Calculated properties

BiSbSnTe4, two-dimensional crystal by DFT-PBE (remark: doubtful) -> E_vac − E_CBM 4.25 eV
AlO3Sc perovskite(001) slab, slab thickness = 7.4 Å by DFT-PBE -> E_vac − E_CBM 2.87 eV
wurtzite MgO(10-10) slab (space group P63mc), slab thickness = 8.6 Å by HSE03 -> E_vac − E_CBM 2.32 eV; vs lab value: MgO (Fm-3m): electron affinity = 0.85 eV
BeGeAs2 (space group R3m), (11-20) surface, 9.7 Å film by optB88-vdW -> E_vac − E_CBM 5.06 eV
ordered Zr0.5Ti0.5PCl, Bi on the Ti site in a sheet, site fraction 1/6 by DFT (LDA) (remark: doubtful) -> E_vac − E_CBM 5.71 eV
CGeSi2(11-20) slab (space group P3m1), slab thickness = 6.8 Å by DFT-PBE -> E_vac − E_CBM 4.32 eV
monoclinic O2Zr(001) slab (space group P21/c), slab thickness = 10.4 Å by DFT (LDA) -> E_vac − E_CBM 3.90 eV; vs lab value: O2Zr (phase not stated): electron affinity = 2.4 eV
CaClPSr(110) slab (space group P4/mmm), slab thickness = 9.1 Å by rSCAN -> E_vac − E_CBM 2.43 eV
rock-salt BaS(001) slab (space group Fm-3m), slab thickness = 12.9 Å by HSE06@PBE -> E_vac − E_CBM 1.84 eV; vs lab value: BaS (cubic, Fm-3m): electron affinity = 0.84 eV (800 K)
Si5Sn(010) slab (space group Imm2), 17.8 Å layer with hydrogen surface passivation by DFT (LDA) -> E_vac − E_CBM 3.87 eV
GeHfTe4(110) slab (space group Cmc21), slab thickness = 3.8 Å by HSE06@PBE -> E_vac − E_CBM 3.43 eV
2H-SeZn(10-10) slab, slab thickness = 3.4 Å by DFT-PBE -> E_vac − E_CBM 3.34 eV; vs lab value: SeZn (F-43m): electron affinity = 3.9 eV